First-principles data

PET-OMAD-S (machine-learned potential) run on Cd3In2 (space group P-3m1) (remark: without LO-TO splitting) finished: highest-frequency Γ mode without LO–TO splitting = 128 cm⁻¹